formula	system	functional	remark	¹⁷O NMR quadrupolar coupling parameter C_Q [MHz]
InGaZnO₄ in the amorphous state	O atom (bonded to 2 Ga and 1 Zn; 2.23 Å from the defect) at interstitial H (charge -1; as a hydroxyl; nearest metals Zn at 2.3 Å, Zn at 2.5 Å, Zn at 2.6 Å, In at 2.7 Å and Ga at 3.3 Å)	LAK on r2SCAN geometries	such values missed their lab check; a learned potential made the glass; it may ionize in a larger cell; metals trap two of the electrons, and in HSE06 such forms are almost never as stable as charge +1	4.29